Formula  Symmetry  Case  Method  Average O 1s screening shift [eV]
Lu2Si2O7  C2/m  element: O  DFT-r2SCAN  2.59